Simulation summary

Crystal & Space group & Case & Functional & Result \\
\hline
BaPdBiO6 & P312 & - & TM & average DOS within approximately ±0.2 eV of the Fermi level 0.979 states/eV per atom \\
Sr2Ir2GaSi & P4mm & on the lattice of Sr2Ir2GaGe & DFT-PBEsol & average DOS within approximately ±0.2 eV of the Fermi level 0.479 states/eV per atom; Drude ħω_p (rms average over x, y and z) 3.256 eV; Drude plasma frequency for light polarized in the basal plane 3.137 eV; intraband plasma frequency ωp (E ∥ c) 3.481 eV; product of resistivity and electron mean free path, averaged over directions 21.06 10⁻¹⁶ Ω m²; basal-plane ρλ 22.13 10⁻¹⁶ Ω m² \\
Zr2Ti2Ru & R-3m & - & DFT (LDA) & average DOS within approximately ±0.2 eV of the Fermi level 0.831 states/eV per atom \\
ordered In0.5Al1.5NAs & Cm & - & DFT-PBEsol & average DOS within approximately ±0.2 eV of the Fermi level 0.121 states/eV per atom \\
In4GaN2Sb3 & R3m & - & TM & average DOS within approximately ±0.2 eV of the Fermi level 0.196 states/eV per atom \\
La2Rh4NiPtB2 & I4/mmm & - & rev-vdW-DF2 & average DOS within approximately ±0.2 eV of the Fermi level 0.149 states/eV per atom \\
RuPtO4 & Cmmm & at 4 GPa & WC & average DOS within approximately ±0.2 eV of the Fermi level 0.619 states/eV per atom \\
Ba2ZnCd & P4/mmm & - & WC & average DOS within approximately ±0.2 eV of the Fermi level 0.720 states/eV per atom; average electron speed at the Fermi level 5.696 10⁵ m/s \\